With HSE06-D3(BJ)//r²SCAN+rVV10, we obtain for the reaction Mg-O-H* + SiH3(NiPr2) → Mg-O-SiH3* + HNiPr2 (next cycle's ligand exchange; following O-H* + MgCp2 → O-Mg(C5H5)* + CpH and then O-Mg(C5H5)* + H2O → O-Mg(OH)* + CpH; the grafted Mg is bonded to two O and one OH of the surface) on OH-terminated α-cristobalite SiO<sub>2</sub>(101) with 4.9 OH nm⁻² as single silanols (A<sub>cell</sub> = 1.63 nm²) (remark: r2SCAN+rVV10 missed its lab check on barriers; a higher saddle may lie on the way; the reference surface relaxed to a lower form; the starting fragment isn't quite the equation's; the surface rearranged as it relaxed) a barrier height ΔE‡ referenced to the adsorbed reactant state of 0.55 eV, a relative energy of the TS (separated reactants = 0) of -0.54 eV and a reverse activation energy from an intermediate of 0.24 eV.
With r²SCAN+rVV10, we obtain for the reaction H2(g) + F* → H* + HF(g) (exchange with a surface group; the two bonds swap partners) at a surface Ge atom on F-covered Ge(001)-2×1 (in-plane supercell area 2.56 nm²) (remark: not checked against measurements) a forward reaction barrier from the adsorbed state of 1.52 eV, a saddle-point energy relative to the separated reactants of 1.41 eV, a ΔE‡_rev (adsorbed products) of 1.81 eV and a ΔE‡_overall, largest rise from any state to a subsequent one, desorption step included of 1.52 eV.
With HSE06-D3(BJ)//r²SCAN+rVV10 with a ωB97M-V cluster correction, we obtain for the reaction I* + H* → HI(g) (recombinative desorption) at two bonded surface atoms (Si-I and Ge-H) on otherwise H-covered Si(110) (1.25 nm² cell) (remark: r2SCAN+rVV10 missed its lab check on barriers; the saddle may be that of another motion) an E<sub>a</sub> of 2.69 eV, a ΔE‡_rev (adsorbed products → TS) of -0.01 eV and an effective activation barrier E<sub>eff</sub> (maximum height of any state above any preceding state, desorption included) of 2.86 eV.
Calculations on the etch step (*N)2SiF2 + CHF3(g) → (*N)SiF3 + *N(CHF2) (CHF3 breaking the Si-N back bond; once the site has reacted with 1 HF; the site also has a dative bond to *NH2) on β-Si<sub>3</sub>N<sub>4</sub>(0001) slab capped with 6.0 NH<sub>2</sub>/nm² and 6.0 NH/nm² (A<sub>cell</sub> = 1.50 nm²) with r²SCAN+rVV10 (remark: this method missed its lab check on barriers) yield a ΔE‡ relative to the adsorbed reactants of 3.03 eV, a relative TS energy (separated reactants = 0) of 2.53 eV and an energy barrier for the reverse reaction of 2.52 eV.
With r²SCAN+rVV10, we obtain for the etch step (*Si)3SiCl + H2O(g) → (*Si)2SiCl(OH) + *SiH (H2O breaking the Si-Si back bond) on Si(111), with one Cl on each top Si atom (1.15 nm² cell) (remark: this method missed its lab check on barriers) a ΔE‡ relative to the adsorbed reactants of 2.22 eV, a relative TS energy (separated reactants = 0) of 2.08 eV, an energy barrier for the reverse reaction of 1.68 eV and an effective barrier (largest energy rise from an earlier to a later state along the pathway) of 2.22 eV.
Calculations on the reaction Mg(C5H5)2(g) → MgC5H5* + C5H5* (dissociative adsorption; MgC5H5 goes to the N atom and C5H5 to the Ga atom) at two top atoms that face each other across a trough (bare Ga and bare N) on clean GaN(10-10) surface (in-plane supercell area 1.32 nm²) with RPBE//r²SCAN+rVV10 (remark: r2SCAN+rVV10 missed its lab check on barriers; a higher saddle may lie on the way; a lower path may exist; crowded by its periodic images; the saddle covers only a later part of the step) yield an activation energy from the start of the reaction path of 0.42 eV and a saddle-point energy relative to the separated reactants of -0.38 eV.
With r²SCAN+rVV10, we obtain for the reaction O-H* + SnMe(NMe2)3 → O-SnMe(NMe2)2* + HNMe2 (first ligand exchange) on hydroxylated α-Al2O3(0001), with 15.3 bridging OH per nm² (1.37 nm² cell) (remark: this method missed its lab check on barriers) a barrier height ΔE‡ referenced to the adsorbed reactant state of 0.70 eV, a relative energy of the TS (separated reactants = 0) of -0.45 eV and a ΔE‡_rev (adsorbed products → TS) of 0.01 eV.
With r²SCAN+rVV10, we obtain for the reaction N-AlMe2* + NH2 → N-AlMe(NH2)* + Me (ligand's substitution by a radical; following N-H* + AlMe3 → N-AlMe2* + CH4; the grafted Al is bonded to one N and one NH2 of the surface) on AlN(10-10), with one NH2 on each top Al and one H on each top N (0.93 nm² cell) (remark: not checked against measurements) a forward reaction barrier from the adsorbed state of 0.94 eV, a saddle-point energy relative to the separated reactants of 0.57 eV and a ΔE‡_rev (adsorbed products) of 2.06 eV.